Calculated properties

Calculations on antipolar orthorhombic (Pbca) HfO2 doped with 12.5 cat.% Gd, charge-compensated by oxygen vacancies on 3.12% of the O sites (lattice-matched to the polar phase's (001) plane under +2% biaxial strain, own minimum-energy orientation, cation disorder from a single Hf28Gd4O62 SQS) with r2SCAN+rVV10 yield a mean Bader charge on Gd atoms of 2.21 e, a mean Bader charge on Hf atoms of 2.72 e and a mean Bader charge on O atoms of -1.37 e.